First-principles data

ωB97X-D3(BJ) run on gaseous MoO2Cl2(thf)⁺, doublet, in loosely held pieces, cation of: dichlorodioxo(tetrahydrofuran)molybdenum finished: shortest Mo-O distance = 1.671 Å, shortest Mo-Cl distance = 2.213 Å